RPBE run on bcc Mo with interstitial O at its asymmetric 48.9° Σ51 grain boundary (1 -4 0)/(-10 -2 7), site no. 2 of 121 in order of increasing energy from a machine-learning potential, 0.81 solutes per nm² (remark: not checked against measurements) finished: binding energy relative to the solute's most stable bulk Mo site, negative when bound = -2.56 eV